Simulation summary

bare TiN(100) slab, reaction Ru(EtCp)(dmpd) → Ru(dmpd)* + EtCp* (Ru(EtCp)(dmpd) = (2,4-dimethylpentadienyl)(ethylcyclopentadienyl)ruthenium) at a full inhibitor layer of butylphosphonic acid (bound by BuPO3H2 → PC4H10O3* + ½ H2; 5.6 per nm²), less one molecule per cell,, lateral cell area 1.78 nm², under 10 Pa of gas; transition-state theory on rev-vdW-DF2//r2SCAN+rVV10 (remark: not checked against measurements; a surface atom is drawn up, over an unknown barrier; from a constrained structure, not a true saddle; its electronic state is in doubt; the final products' energy is unknown; the top may be a constrained point on the way into the layer; with estimated vibrations); log10 of the net rate per site in s⁻¹ at 150 °C, ignoring competing reactions: -97.3; log10 of the net rate per site in s⁻¹ at 250 °C, ignoring competing reactions: -79.0; log10 of the net rate per site in s⁻¹ at 350 °C, ignoring competing reactions: -66.5
the reaction SiBrI2* → SiI2* + Br* on Si-terminated C54-TiSi2(111); rev-vdW-DF2; d_TS(Br-Si), breaking bond: 3.00 Å; ν‡ (magnitude of the imaginary frequency, fixed slab): 37 cm⁻¹; net charge on the adsorbate at the saddle point (Bader partitioning): -0.71 e; ZPE correction to the forward barrier: -0.01 eV
Al-doped anatase TiO2 with 2 Al substituting for Ti and 1 oxygen vacancy per 24 formula units, energetically most favorable arrangement found, stress-free (P2/m), referred to the ideal anatase cell with a ≤ b; r2SCAN+rVV10 (remark: this method missed its lab check); a-axis soft-mode frequency: 209 cm⁻¹; soft-mode frequency along the b axis: 251 cm⁻¹; soft TO mode frequency for E ∥ c: 315 cm⁻¹; soft-mode fraction of the ionic dielectric tensor component ε_ion,aa: 0.10; fraction of the b-axis ionic permittivity due to the soft mode: 0.37; fraction of the c-axis ionic permittivity due to the soft mode: 0.14
the gas-phase dissociative ionization e⁻ + GeCl2(PH3) → GeCl(PH3)⁺ + Cl + 2 e⁻; PBE0-D3(BJ)//ωB97X-D3(BJ) (remark: not checked against measurements); E_th (thermochemical, 0 K): 10.52 eV
monoclinic HfO2 in P21/c, #14, point defect Ti_i, lowest formation energy configuration for each q; HSE (remark: the supercell may bias an open shell's anisotropy; not checked against measurements); dE_f/dε_∥ ((001) biaxial strain, tension positive, charge state +3, E_F = E_VBM): -117 meV/%; dE_f/dε (uniaxial stress ∥ [100], tensile ε > 0, q = +3, E_F = E_VBM): 48 meV/%
nitrogen substituting for oxygen in amorphous indium gallium oxide with In:Ga = 1:5, charge -1, as a nitride ion, with N bonded to Ga at 1.90 Å, Ga at 1.97 Å, Ga at 1.99 Å, In at 2.19 Å; r²SCAN (remark: a learned potential made the glass); highest defect-mode frequency in the harmonic, fixed-host approximation: 708 cm⁻¹; Bader partial charge on that nitrogen: -1.60 e
outward N diffusion step at the Al3Sc(111) surface terminated by Al and Sc, 1.1 × 10¹⁴ N atoms/cm², migration from the most favorable site 2.15–4.3 Å deep to the most favorable one no deeper than 2.15 Å; RPBE on rescaled rev-vdW-DF2 geometries (remark: not checked against measurements); zero-point-exclusive overall barrier height: 0.98 eV
NbPt3 in P21/m, r2SCAN structure, axes a < b < c; r2SCAN + SOC + Boltzmann transport with a constant mean free path (remark: not checked against measurements); orbital MR (B ⊥ I, Bλ = 100 T nm, three-axis average): 1.4 %; orbital MR (B ⊥ I, Bλ = 1000 T nm, three-axis average): 49 %; longitudinal orbital MR (three-axis average, field × mean free path = 100 T nm): 0.63 %; longitudinal orbital MR (three-axis average, field × mean free path = 1000 T nm): 19 %
CHCHCHCCH(a) → CHCCHCHC(a) + H(a) on the Si-terminated (10-12) face of NbSi2; r2SCAN+rVV10//rev-vdW-DF2 (remark: not checked against measurements); ΔE_r (each adsorbed species calculated separately): -0.04 eV
amorphous InGaZnO4 (cooled at 270 K/ps), In atom (neighbours O at 2.10, 2.16, 2.22, 2.23, 2.24 and 2.27 Å; nearest metal Zn at 3.09 Å; 5.0 Å from the defect) at an O vacancy (charge +1; the missing O was bonded to 2 In, 1 Ga and 1 Zn; nearest metals Ga at 1.9 Å, Zn at 2.0 Å, In at 2.2 Å, In at 2.3 Å and In at 3.7 Å); r²SCAN (remark: a learned potential made the glass; it may ionize in a larger cell; this form is never the stable one in HSE06); s-orbital spin population in the atom's PAW sphere: 0.008 electrons; spin-up minus spin-down p occupancy of the atom's PAW sphere: 0.003 electrons; n_d↑ − n_d↓ in the atom's PAW sphere: 0.001 electrons
reaction CH2C(O)CHC* + O* → CHC(O)CHC* + OH* on the Mo(110) surface; rev-vdW-DF2 (remark: this method missed its lab check); activation energy relative to the separately adsorbed reactants: 1.59 eV
gas-phase ion-pair formation e⁻ + P(OEt)2 → P(OEt)⁻ + OEt⁺ (rearranged) + e⁻; PBE0-D3(BJ)//ωB97X-D3(BJ) (remark: not checked against measurements); E_th (thermochemical, 0 K): 9.19 eV
CH2CH(O)CH2NC adsorbed on δ-Ni2Si(100) (b < a < c setting) with Ni termination; r2SCAN+rVV10//rev-vdW-DF2 (remark: the same calculation in rev-vdW-DF2 missed its lab check); E_form using CH4, NH3, H2O and H2 gases as references: 5.17 eV
bond-breaking step that turns adsorbed CH3NH2 into adsorbed CH3NH plus hydrogen adatom on Co/Si-terminated CoSi(100); RPBE//rev-vdW-DF2; transition-state energy relative to the adsorbed reactant: 1.31 eV; E_TS relative to the gas-phase reactant: 0.48 eV
lithium–iodine neutral-atom pair in isolation, most stable electronic state found, E = 0 for the dissociated atoms; scalar-relativistic PBE0 (remark: not checked against measurements); interaction energy ΔE_int at 0.35 Å: 929.3 eV; interaction energy ΔE_int at 0.4 Å: 671.5 eV; interaction energy ΔE_int at 0.45 Å: 502.2 eV; interaction energy ΔE_int at 0.5 Å: 383.6 eV; interaction energy ΔE_int at 0.6 Å: 229.8 eV; interaction energy ΔE_int at 0.7 Å: 140.5 eV
H-terminated Si(111) (initially one H per surface Si) with 0.9 H atoms per nm² replaced by Br, recoil ejection of Br from the surface, single trajectory, topmost Br bonded to 1 surface Si atom and given 4.775 eV of kinetic energy along the outward normal, 1.15 nm² supercell, T = 0 K; r2SCAN molecular dynamics; E_⊥(Br) at t = 16.19 fs: 3.93 eV; E_⊥(Br) at t = 33.79 fs: 2.81 eV; E_⊥(Br) at t = 55.79 fs: 1.79 eV; E_⊥(Br) at t = 82.19 fs: 1.05 eV; E_⊥(Br) at t = 115.19 fs: 0.75 eV